Simulation summary

When Pnma YCuS2(001) on F-43m GaAs(111)B, fit 2 is calculated with r²SCAN+rVV10, the work of separation is 0.497 J/m², the shortest distance across is 2.22 Å and the interface dipole is 0.303 eV. We ran r²SCAN+rVV10 on CdF₂(110) deposited on AlN(112̄0) and found that its work of separation is 2.09 J/m², its shortest distance across is 1.74 Å and its interface dipole is -0.0216 eV.